Computed values

[r2SCAN + SOC] SrRh2Ge2 in I4/mmm, #139, at the r2SCAN equilibrium geometry: product ρλ of resistivity and mean free path (constant mean free path, along a) = 24.1 ×10⁻¹⁶ Ω m², product ρλ of resistivity and mean free path (constant mean free path, along c) = 17.0 ×10⁻¹⁶ Ω m², product ρλ of resistivity and mean free path (constant mean free path, from the conductivity's mean over directions) = 21.1 ×10⁻¹⁶ Ω m²
[r2SCAN + SOC] CaAuBi in P63mc, #186, at the r2SCAN equilibrium geometry (remark: without dispersion, so weakly bound layers or chains may lie too far apart; its Fermi surface is small, so slight doping could change this greatly): product ρλ of resistivity and mean free path (constant mean free path, along a) = 148 ×10⁻¹⁶ Ω m², product ρλ of resistivity and mean free path (constant mean free path, along c) = 240 ×10⁻¹⁶ Ω m², product ρλ of resistivity and mean free path (constant mean free path, from the conductivity's mean over directions) = 169 ×10⁻¹⁶ Ω m²
[PBEsol] Zr5Ir3 in P63/mcm, r2SCAN structure: product ρλ of resistivity and mean free path (constant mean free path, along a) = 31.5 ×10⁻¹⁶ Ω m², product ρλ of resistivity and mean free path (constant mean free path, along c) = 10.0 ×10⁻¹⁶ Ω m², product ρλ of resistivity and mean free path (constant mean free path, from the conductivity's mean over directions) = 18.4 ×10⁻¹⁶ Ω m²
[LAK] B11 TiAu in P4/nmm, #129, at the r2SCAN equilibrium geometry: product ρλ of resistivity and mean free path (constant mean free path, along a) = 11.2 ×10⁻¹⁶ Ω m², product ρλ of resistivity and mean free path (constant mean free path, along c) = 27.3 ×10⁻¹⁶ Ω m², product ρλ of resistivity and mean free path (constant mean free path, from the conductivity's mean over directions) = 13.9 ×10⁻¹⁶ Ω m²
[HSE06] LaPt2B in P6222, #180, at the r2SCAN equilibrium geometry: product ρλ of resistivity and mean free path (constant mean free path, along a) = 36.9 ×10⁻¹⁶ Ω m², product ρλ of resistivity and mean free path (constant mean free path, along c) = 25.5 ×10⁻¹⁶ Ω m², product ρλ of resistivity and mean free path (constant mean free path, from the conductivity's mean over directions) = 32.1 ×10⁻¹⁶ Ω m²
[r2SCAN + SOC] rock-salt LaSb in Fm-3m, r2SCAN structure (remark: without dispersion, so weakly bound layers or chains may lie too far apart; its Fermi surface is small, so slight doping could change this greatly): product ρλ of resistivity and mean free path (constant mean free path) = 184 ×10⁻¹⁶ Ω m²
[r2SCAN + SOC] TiSnSb in Fddd, #70, relaxed using the r2SCAN functional, a the shortest axis and c the longest: product ρλ of resistivity and mean free path (constant mean free path, along a) = 20.3 ×10⁻¹⁶ Ω m², product ρλ of resistivity and mean free path (constant mean free path, along b) = 18.8 ×10⁻¹⁶ Ω m², product ρλ of resistivity and mean free path (constant mean free path, along c) = 28.4 ×10⁻¹⁶ Ω m², product ρλ of resistivity and mean free path (constant mean free path, from the conductivity's mean over directions) = 21.8 ×10⁻¹⁶ Ω m²
[PBEsol] Zr5Sn3Si in P63/mcm, #193, at the r2SCAN equilibrium geometry: product ρλ of resistivity and mean free path (constant mean free path, along a) = 35.8 ×10⁻¹⁶ Ω m², product ρλ of resistivity and mean free path (constant mean free path, along c) = 13.7 ×10⁻¹⁶ Ω m², product ρλ of resistivity and mean free path (constant mean free path, from the conductivity's mean over directions) = 23.3 ×10⁻¹⁶ Ω m²
[LAK] B2 OsSi, at the r2SCAN equilibrium geometry: product ρλ of resistivity and mean free path (constant mean free path) = 16.6 ×10⁻¹⁶ Ω m²
[r2SCAN] C15 RbBi2, at the r2SCAN equilibrium geometry (remark: without dispersion, so weakly bound layers or chains may lie too far apart): product ρλ of resistivity and mean free path (constant mean free path) = 14.8 ×10⁻¹⁶ Ω m²
[r2SCAN] PtAg3 in Pm-3m, r2SCAN structure: product ρλ of resistivity and mean free path (constant mean free path) = 10.5 ×10⁻¹⁶ Ω m²
[PBEsol] LaCuPb in P63/mmc, #194, at the r2SCAN equilibrium geometry: product ρλ of resistivity and mean free path (constant mean free path, along a) = 41.3 ×10⁻¹⁶ Ω m², product ρλ of resistivity and mean free path (constant mean free path, along c) = 72.8 ×10⁻¹⁶ Ω m², product ρλ of resistivity and mean free path (constant mean free path, from the conductivity's mean over directions) = 48.3 ×10⁻¹⁶ Ω m²
[r2SCAN] LuRu in Pm-3m, #221, at the r2SCAN equilibrium geometry: product ρλ of resistivity and mean free path (constant mean free path) = 7.02 ×10⁻¹⁶ Ω m²
[r2SCAN + SOC] Pd5TlP in P4/mmm, #123, at the r2SCAN equilibrium geometry: product ρλ of resistivity and mean free path (constant mean free path, along a) = 40.8 ×10⁻¹⁶ Ω m², product ρλ of resistivity and mean free path (constant mean free path, along c) = 23.3 ×10⁻¹⁶ Ω m², product ρλ of resistivity and mean free path (constant mean free path, from the conductivity's mean over directions) = 32.6 ×10⁻¹⁶ Ω m²
[HSE06] LiPt3B in P-62m, #189, at the r2SCAN equilibrium geometry: product ρλ of resistivity and mean free path (constant mean free path, along a) = 29.1 ×10⁻¹⁶ Ω m², product ρλ of resistivity and mean free path (constant mean free path, along c) = 6.36 ×10⁻¹⁶ Ω m², product ρλ of resistivity and mean free path (constant mean free path, from the conductivity's mean over directions) = 13.3 ×10⁻¹⁶ Ω m²
[LAK] Hf3Cu4Si2 in P-62m, #189, at the r2SCAN equilibrium geometry: product ρλ of resistivity and mean free path (constant mean free path, along a) = 27.2 ×10⁻¹⁶ Ω m², product ρλ of resistivity and mean free path (constant mean free path, along c) = 25.0 ×10⁻¹⁶ Ω m², product ρλ of resistivity and mean free path (constant mean free path, from the conductivity's mean over directions) = 26.4 ×10⁻¹⁶ Ω m²
[r2SCAN + SOC] YGa2 in P6/mmm, #191, at the r2SCAN equilibrium geometry (remark: the lattice has imaginary phonons at 295 K in one or more functionals): product ρλ of resistivity and mean free path (constant mean free path, along a) = 14.5 ×10⁻¹⁶ Ω m², product ρλ of resistivity and mean free path (constant mean free path, along c) = 18.8 ×10⁻¹⁶ Ω m², product ρλ of resistivity and mean free path (constant mean free path, from the conductivity's mean over directions) = 15.7 ×10⁻¹⁶ Ω m²
[LAK] Pt5Ga3 in Cmmm, #65, at the r2SCAN equilibrium geometry, lattice constants ordered c < a < b (remark: the lattice has imaginary phonons at 295 K in one or more functionals): product ρλ of resistivity and mean free path (constant mean free path, along a) = 10.2 ×10⁻¹⁶ Ω m², product ρλ of resistivity and mean free path (constant mean free path, along b) = 31.0 ×10⁻¹⁶ Ω m², product ρλ of resistivity and mean free path (constant mean free path, along c) = 13.3 ×10⁻¹⁶ Ω m², product ρλ of resistivity and mean free path (constant mean free path, from the conductivity's mean over directions) = 14.6 ×10⁻¹⁶ Ω m²
[TASK] Mo2CoB2 in Immm (remark: not checked against measurements): product ρλ of resistivity and mean free path (constant mean free path, along a) = 10.2 ×10⁻¹⁶ Ω m², product ρλ of resistivity and mean free path (constant mean free path, along b) = 8.79 ×10⁻¹⁶ Ω m², product ρλ of resistivity and mean free path (constant mean free path, along c) = 13.8 ×10⁻¹⁶ Ω m², product ρλ of resistivity and mean free path (constant mean free path, averaged over directions) = 10.5 ×10⁻¹⁶ Ω m²
[HSE06] AuTl2 in I4/mcm, #140, at the r2SCAN equilibrium geometry: product ρλ of resistivity and mean free path (constant mean free path, along a) = 14.7 ×10⁻¹⁶ Ω m², product ρλ of resistivity and mean free path (constant mean free path, along c) = 19.5 ×10⁻¹⁶ Ω m², product ρλ of resistivity and mean free path (constant mean free path, from the conductivity's mean over directions) = 16.0 ×10⁻¹⁶ Ω m²
[r2SCAN] SrAu2Ge2 in I4/mmm, #139, at the r2SCAN equilibrium geometry: product ρλ of resistivity and mean free path (constant mean free path, along a) = 17.1 ×10⁻¹⁶ Ω m², product ρλ of resistivity and mean free path (constant mean free path, along c) = 10.9 ×10⁻¹⁶ Ω m², product ρλ of resistivity and mean free path (constant mean free path, from the conductivity's mean over directions) = 14.4 ×10⁻¹⁶ Ω m²
[HSE06] Ta2Be17 in R-3m, #166, at the r2SCAN equilibrium geometry: product ρλ of resistivity and mean free path (constant mean free path, along a) = 16.3 ×10⁻¹⁶ Ω m², product ρλ of resistivity and mean free path (constant mean free path, along c) = 14.4 ×10⁻¹⁶ Ω m², product ρλ of resistivity and mean free path (constant mean free path, from the conductivity's mean over directions) = 15.6 ×10⁻¹⁶ Ω m²
[HSE06] La3Pt2 in R-3, r2SCAN structure: product ρλ of resistivity and mean free path (constant mean free path, along a) = 29.6 ×10⁻¹⁶ Ω m², product ρλ of resistivity and mean free path (constant mean free path, along c) = 27.5 ×10⁻¹⁶ Ω m², product ρλ of resistivity and mean free path (constant mean free path, from the conductivity's mean over directions) = 28.8 ×10⁻¹⁶ Ω m²
[LAK] BaMg2Ge2 in I4/mmm, #139, at the r2SCAN equilibrium geometry: product ρλ of resistivity and mean free path (constant mean free path, along a) = 74.0 ×10⁻¹⁶ Ω m², product ρλ of resistivity and mean free path (constant mean free path, along c) = 76.5 ×10⁻¹⁶ Ω m², product ρλ of resistivity and mean free path (constant mean free path, from the conductivity's mean over directions) = 74.8 ×10⁻¹⁶ Ω m²